Computed values

Calculations on cubic TaFeCo4 (space group F-43m, cubic) with GGA-PBEsol yield a ρ of 11.31 g/cc, an average nearest-neighbour interatomic distance of 2.431 Å, a lattice parameter a of 6.523 Å and a mean distance d_avg of the 16 nearest atoms from the Ta site of 2.735 Å.
With GGA-PBEsol, we obtain for orthorhombic CoCu (space group Cmmm, orthorhombic) (at 2 GPa) a ρ of 9.386 g/cc, an average nearest-neighbour interatomic distance of 2.394 Å and a d_min(Cu–any atom) of 2.394 Å.